First-principles data

Crystal, Symmetry, Method, Result
GaAl2As3 (gallium aluminum arsenide), "Immm, no. 71", GFN1-xTB (tight binding), bulk modulus 81 GPa
Sc2GeSb2Te7, "P-3m1, no. 164", SCAN+rVV10, calculated band gap 0.32 eV